r2SCAN+D3(BJ) run on HfSSe5Zr2 (Cm) finished: directionally averaged hole effective mass (harmonic mean) = 0.583 m₀, highest Γ-point phonon frequency of the simulation cell = 296.4 cm-1, formation energy referenced to the P-31m phases of HfZr2Se6 and HfZr2S6 = 1.098 meV/atom
PBEsol run on rubidium zinc phosphide (RbZnP) (P-6m2) finished: directionally averaged hole effective mass (harmonic mean) = 0.240 m₀, Hill shear modulus = 26.79 GPa, E_Hill = 65.53 GPa, C11 = 111.8 GPa, C12 = 32.72 GPa
LDA run on CdILiSe (R3m) finished: directionally averaged hole effective mass (harmonic mean) = 0.313 m₀
GLLB-SC run on strontium hafnium selenide (Sr2HfSe4) (I4/mmm) finished: directionally averaged hole effective mass (harmonic mean) = 0.747 m₀
PBEsol run on calcium magnesium selenide (CaMg2Se3) (P-3m1) finished: directionally averaged hole effective mass (harmonic mean) = 0.383 m₀, Hill shear modulus = 38.91 GPa, E_Hill = 96.19 GPa, C11 = 110.1 GPa, C12 = 34.64 GPa
PBEsol run on Zn2SbBr (P-4m2) (remark: doubtful) finished: directionally averaged hole effective mass (harmonic mean) = 0.318 m₀
vdW-DF2 run on BaO3P (Fm-3m) (remark: doubtful) finished: directionally averaged hole effective mass (harmonic mean) = 1.123 m₀
r2SCAN run on RbMgH2F (P4/mmm) finished: directionally averaged hole effective mass (harmonic mean) = 0.687 m₀
SOGGA11 run on barium strontium sulfide (Ba2SrS3) (Immm) finished: directionally averaged hole effective mass (harmonic mean) = 0.657 m₀
vdW-DF2 run on Na3S2Se2V (Cmm2) (remark: doubtful) finished: directionally averaged hole effective mass (harmonic mean) = 3.582 m₀
MGGAC run on BiGe2SbSe5 (Cm) finished: directionally averaged hole effective mass (harmonic mean) = 0.336 m₀
rev-vdW-DF2 run on strontium selenide (SrSe3) (Pc) finished: directionally averaged hole effective mass (harmonic mean) = 0.142 m₀
TASK run on rubidium barium thorium telluride (Rb2BaThTe4) (P2/m) (remark: doubtful) finished: directionally averaged hole effective mass (harmonic mean) = 0.733 m₀
r2SCAN run on Al3As2Bi (Imm2) (remark: doubtful) finished: directionally averaged hole effective mass (harmonic mean) = 0.356 m₀
rVV10 run on ordered BiSbSTe0.5Se1.5 (Cm) finished: directionally averaged hole effective mass (harmonic mean) = 0.338 m₀, Hill shear modulus = 19.95 GPa, E_Hill = 50.02 GPa, highest Γ-point phonon frequency of the simulation cell = 218.1 cm-1, formation energy referenced to the Cm phases of BiSbSTe2 and BiSbSSe2 = -6.136 meV/atom, Poisson's ratio (Voigt–Reuss–Hill average) = 0.254
r2SCAN+D4+SOC run on MgSiPBi (I212121) (remark: doubtful: the gap is so narrow that the bands may be inverted) finished: directionally averaged hole effective mass (harmonic mean) = 0.144 m₀